| Crystal | Symmetry | System | Method | Remark | Result |
|---|---|---|---|---|---|
| Cd4S3Se | P3m1 | -1.5% biaxial strain in the (0001) plane, other dimensions held | GLLB-SC | - | reciprocal of the direction-averaged inverse hole effective mass 0.428 m₀ |
| bismuth tantalum oxide (Bi3TaO7) | P-1 | - | mBJ | - | computed min. direct gap 3.558 eV |
| SiGe | Cm | -1.6% biaxial strain in the (010) plane | PBE | - | longest Si–X distance (X = first-shell neighbor) 2.420 Å; relative change in the (010) interplanar spacing 0.779 % |
| barium sodium zinc germanide (BaNaZn2Ge2) | P-6m2 | - | PBE | - | formation energy -0.25 eV atom⁻¹ |
| lanthanum scandium selenide (LaScSe3) | P3m1 | - | PBE | doubtful | reciprocal of the direction-averaged inverse hole effective mass 0.521 m₀ |
| MgZnSSe | P3m1 | - | GLLB-SC | - | reciprocal of the direction-averaged inverse hole effective mass 0.461 m₀ |
| indium aluminum nitride (In2AlN3) | P63mc | - | r²SCAN | - | volume 13.8 Å³/atom |
| iron cobalt nickel boride (FeCoNi2B4) | Pm | -2.4% uniaxial strain along [100] | SevenNet-l3i5 (machine-learned potential) | - | volume 8.0 Å³/atom |